When tetragonal Cu2PdAuSn2 (space group P4/nmm) is calculated with HSEsol, the density of states within about 0.4 eV of the Fermi energy is 0.273 states/eV per atom.
We ran r2SCAN meta-GGA on monoclinic NbVIr10 (space group C2/m) and found that its density of states within about 0.4 eV of the Fermi energy is 0.665 states/eV per atom, its shear modulus (VRH average) is 216.8 GPa, its polycrystalline Young's modulus (Hill) is 538.8 GPa, its ν (Hill average) is 0.242, its polycrystalline longitudinal elastic wave velocity v_l is 5.650 km/s and its transverse acoustic velocity v_T in polycrystalline form is 3.295 km/s.
We ran PBEsol+SOC on tetragonal LaFe4Al8 (space group I4/mmm) (at 5 GPa) and found that its density of states within about 0.4 eV of the Fermi energy is 0.625 states/eV per atom, its largest local magnetic moment (spin contribution) is 1.487 μB and its largest absolute orbital contribution to an atom's magnetic moment is 0.049 μB.
We ran GGA-PBEsol on orthorhombic PdFe5B2 (space group Immm) (no spin) and found that its density of states within about 0.4 eV of the Fermi energy is 1.471 states/eV per atom and its energy difference E − E(FM start) is 150.8 meV per Fe atom.
When Zr3Ti2Si3 (space group Cmcm) (-1% biaxial strain in the (100) plane) is calculated with GGA-PBEsol, the density of states within about 0.4 eV of the Fermi energy is 0.818 states/eV per atom, the E_strain is 1.700 meV per atom and the mean in-plane normal stress in the tension-positive convention is -1.659 GPa.
We ran r2SCAN meta-GGA on orthorhombic Fe10Ga5Sn (space group Immm) (remark: doubtful: it relaxed to a cell whose proportions differ from the given one's by over 8%) and found that its density of states within about 0.4 eV of the Fermi energy is 0.511 states/eV per atom, its spin polarisation near the Fermi level is -38.60 % and its largest local magnetic moment (spin contribution) is 2.776 μB.
When monoclinic TaV3Co4Ge4 (space group Pm) is calculated with AM05, the density of states within about 0.4 eV of the Fermi energy is 0.837 states/eV per atom.
When orthorhombic WSi2 (space group Pnma) (-0.8% biaxial strain in the (001) plane) is calculated with DFT-LDA, the density of states within about 0.4 eV of the Fermi energy is 0.105 states/eV per atom, the E_strain is 2.694 meV per atom and the mean in-plane normal stress in the tension-positive convention is -3.878 GPa.
When monoclinic Ba2Ir3Pt (space group Cm) is calculated with r2SCAN meta-GGA, the density of states within about 0.4 eV of the Fermi energy is 0.806 states/eV per atom and the energy relative to the R-3m ordering is -3.135 meV per atom.
When Sc6SnGeS4 (space group C2/m) (+2% uniaxial strain along [010]) is calculated with HSE06 hybrid DFT, the density of states within about 0.4 eV of the Fermi energy is 0.410 states/eV per atom.
When Ti2Nb2FeAl7 (space group Imm2) is calculated with vdW-DF, the density of states within about 0.4 eV of the Fermi energy is 0.617 states/eV per atom.
We ran vdW-DF-cx on LaCrO4 (space group I41/a) (spins ferromagnetic) and found that its density of states within about 0.4 eV of the Fermi energy is 0.390 states/eV per atom, its spin polarisation near the Fermi level is 95.44 % and its largest local magnetic moment (spin contribution) is 0.880 μB.
When monoclinic CoPtSe4 (space group C2/m) is calculated with r2SCAN+rVV10, the density of states within about 0.4 eV of the Fermi energy is 0.353 states/eV per atom and the energy relative to the P2/m ordering is -0.428 meV per atom.
We ran TPSS on trigonal In4Al2N5P (space group P3m1) and found that its density of states within about 0.4 eV of the Fermi energy is 0.083 states/eV per atom.
We ran r2SCAN meta-GGA on orthorhombic BaAg2 (space group Cmmm) and found that its density of states within about 0.4 eV of the Fermi energy is 0.423 states/eV per atom.
We ran rev-vdW-DF2 on trigonal TaW3S5Te3 (space group P3m1) (-2.25% biaxial strain in the (0001) plane, other dimensions held) and found that its density of states within about 0.4 eV of the Fermi energy is 0.271 states/eV per atom, its E_strain is 16.08 meV per atom and its mean in-plane normal stress in the tension-positive convention is -5.670 GPa.